First-principles data

compound; symmetry; functional; result
Nb2Pd4Au3; C2/m; r²SCAN; "bare intraband plasma frequency ħω_p 2.57 eV; unscreened plasma energy (minimum over polarisation directions) 2.12 eV; total solar absorptance of an opaque surface 43 %; T_vis of a 10 nm film 18 %; width of the hyperbolic region 0.00 eV; mean ε2 over 800–2500 nm (interband only, no Drude term) 36"
Mg4Ni5Sn6; R3m; r²SCAN; "bare intraband plasma frequency ħω_p 5.93 eV; unscreened plasma energy (minimum over polarisation directions) 5.32 eV; first (lowest) plasmon energy 14.42 eV; Q_LSP (−ε′/ε″) at 633 nm 0.25; total solar absorptance of an opaque surface 34 %; T_vis of a 10 nm film 33 %"
monoclinic Ca2Mg2Cu3; No. 12; r²SCAN; "bare intraband plasma frequency ħω_p 4.46 eV; unscreened plasma energy (minimum over polarisation directions) 3.60 eV; first (lowest) plasmon energy 10.29 eV; Q_LSP (−ε′/ε″) at 633 nm 1.6; total solar absorptance of an opaque surface 23 %; T_vis of a 10 nm film 47 %"
tetragonal La2Ir3GaAl4; No. 115; r²SCAN; "bare intraband plasma frequency ħω_p 3.98 eV; unscreened plasma energy (minimum over polarisation directions) 2.66 eV; first (lowest) plasmon energy 14.88 eV; Q_LSP (−ε′/ε″) at 633 nm 0.16; total solar absorptance of an opaque surface 40 %; T_vis of a 10 nm film 26 %"
tetragonal SrPdAgGe2; No. 119; r²SCAN; "bare intraband plasma frequency ħω_p 5.41 eV; unscreened plasma energy (minimum over polarisation directions) 4.82 eV; first (lowest) plasmon energy 13.39 eV; Q_LSP (−ε′/ε″) at 633 nm 0.33; total solar absorptance of an opaque surface 43 %; T_vis of a 10 nm film 50 %"
CaTi8S16; P-3m1; r2SCAN+rVV10; "bare intraband plasma frequency ħω_p 2.08 eV; unscreened plasma energy (minimum over polarisation directions) 0.16 eV; first (lowest) plasmon energy 0.66 eV; spectral width of the transmission window above the plasmon 0.11 eV; total solar absorptance of an opaque surface 66 %; T_vis of a 10 nm film 42 %"
hexagonal Sc3Pd3Zn2; No. 193; r²SCAN; "bare intraband plasma frequency ħω_p 3.35 eV; unscreened plasma energy (minimum over polarisation directions) 3.12 eV; first (lowest) plasmon energy 11.91 eV; Q_LSP (−ε′/ε″) at 633 nm 0.67; total solar absorptance of an opaque surface 36 %; T_vis of a 10 nm film 36 %"
trigonal SrMgAg2Sn2; No. 164; r²SCAN; "bare intraband plasma frequency ħω_p 4.66 eV; unscreened plasma energy (minimum over polarisation directions) 4.10 eV; first (lowest) plasmon energy 11.23 eV; total solar absorptance of an opaque surface 46 %; T_vis of a 10 nm film 37 %; width of the hyperbolic region 0.00 eV"
tetragonal Zr4NbNi4P4; No. 87; r²SCAN; "bare intraband plasma frequency ħω_p 2.74 eV; unscreened plasma energy (minimum over polarisation directions) 2.53 eV; first (lowest) plasmon energy 19.93 eV; total solar absorptance of an opaque surface 48 %; T_vis of a 10 nm film 29 %; width of the hyperbolic region 0.00 eV"
RhAuAl2; Amm2; r²SCAN; "bare intraband plasma frequency ħω_p 5.52 eV; unscreened plasma energy (minimum over polarisation directions) 5.28 eV; first (lowest) plasmon energy 18.33 eV; Q_LSP (−ε′/ε″) at 633 nm 0.48; total solar absorptance of an opaque surface 35 %; T_vis of a 10 nm film 31 %"
LaCu2Zn3; P6/mmm; r²SCAN; "bare intraband plasma frequency ħω_p 5.17 eV; unscreened plasma energy (minimum over polarisation directions) 4.99 eV; first (lowest) plasmon energy 12.64 eV; Q_LSP (−ε′/ε″) at 633 nm 0.54; total solar absorptance of an opaque surface 34 %; T_vis of a 10 nm film 29 %"
rhombohedral Y2CoRu3; No. 166; r²SCAN; "bare intraband plasma frequency ħω_p 3.78 eV; unscreened plasma energy (minimum over polarisation directions) 2.52 eV; first (lowest) plasmon energy 9.92 eV; Q_LSP (−ε′/ε″) at 633 nm 0.37; total solar absorptance of an opaque surface 33 %; T_vis of a 10 nm film 15 %"
NdIrIn2; Cmcm; r²SCAN; "bare intraband plasma frequency ħω_p 3.95 eV; unscreened plasma energy (minimum over polarisation directions) 3.55 eV; first (lowest) plasmon energy 12.50 eV; total solar absorptance of an opaque surface 45 %; T_vis of a 10 nm film 23 %; width of the hyperbolic region 0.00 eV"
orthorhombic La2RhPt7Ge; No. 38; r²SCAN; "bare intraband plasma frequency ħω_p 3.47 eV; unscreened plasma energy (minimum over polarisation directions) 2.52 eV; Q_LSP (−ε′/ε″) at 633 nm 0.29; total solar absorptance of an opaque surface 38 %; T_vis of a 10 nm film 22 %; width of the hyperbolic region 0.00 eV"
hexagonal Er5Si3; No. 193; r²SCAN; "bare intraband plasma frequency ħω_p 1.96 eV; first (lowest) plasmon energy 14.91 eV; total solar absorptance of an opaque surface 51 %; T_vis of a 10 nm film 28 %; width of the hyperbolic region 0.00 eV; mean ε2 over 800–2500 nm (interband only, no Drude term) 19"
orthorhombic Zr2Rh5Pt; No. 55; r²SCAN; "bare intraband plasma frequency ħω_p 5.38 eV; unscreened plasma energy (minimum over polarisation directions) 5.23 eV; first (lowest) plasmon energy 9.93 eV; Q_LSP (−ε′/ε″) at 633 nm 0.14; total solar absorptance of an opaque surface 39 %; T_vis of a 10 nm film 23 %"